DFT results

formula; symmetry; theory; formation enthalpy [eV atom⁻¹]
Sr₂Pr₃As₄Br; R3̄m; r2SCAN+rVV10; -1.8
CaHfTeO6; P312; DFT-r2SCAN; -2.5
BiGaO4; Cmmm; DFT-r2SCAN; -1.3
Hf₄Zr₆Co₉AuSn₂Bi₈; P4̄; DFT-r2SCAN; -0.4
Hg3S2O7; C2/c; rev-vdW-DF2; -1.0
KAu₃SnSi₂Te₆; P312; r2SCAN+rVV10; -0.2
PbBi₂MgTi₂O₉; P1; HSEsol; -2.3
BeGeSe3; Cc; DFT-r2SCAN; -0.5
Fe₄CoNi; C2/m; DFT-r2SCAN; 0.0
SrMgZn₂O₄; Cm; DFT-r2SCAN; -2.2
Ru2Ir; P63/mmc; DFT-PBEsol; 0.0
Cu5NiGa2S8; Imm2; DFT-r2SCAN; -0.4
Mn₃Al; Pm3̄m; DFT-r2SCAN; -0.1
Li₇CN₂; P4/mmm; DFT-r2SCAN; -0.2
YZrTaN₄; Pnma; DFT-PBEsol; -1.5
Ru2CuAl3; Cmmm; DFT-r2SCAN; -0.7
Sc₄C₃; I4̄3d; r2SCAN+rVV10; -0.7
Zn8Al16O31; R3m; DFT-r2SCAN; -2.8
ZnBeFe₂Si₂O₈; R3; r2SCAN+U; -2.4
Mn₃FeO₄; C2/m; r2SCAN+U; -1.8
Sr3Mg3Pt5TiO18; P312; DFT-r2SCAN; -1.9
CaMg₂Bi₂; P3̄m1; DFT-r2SCAN; -0.7
HfZrN2; P4/mmm; DFT-r2SCAN; -1.9
PtGe₂P₂; P2₁/c; DFT-r2SCAN; -0.3
Mg₇Ga₃; P6₃mc; DFT-r2SCAN; -0.1
Y2Ni2O7; Fd-3m; HSEsol; -2.2
CaCu₂Si₂; I4/mmm; r2SCAN+rVV10; -0.4
LaPtGe2; Immm; DFT-r2SCAN; -1.0
CaZn₂Ga₂Ge₂; P3̄m1; DFT-PBEsol; -0.2
MoF3; C2/m; r2SCAN+rVV10; -2.5
Hf₃Ti₂B₈N; P6̄m2; DFT-r2SCAN; -1.2
Y₃Zn₂Al₂Si₄; P6₃/mmc; DFT-r2SCAN; -0.6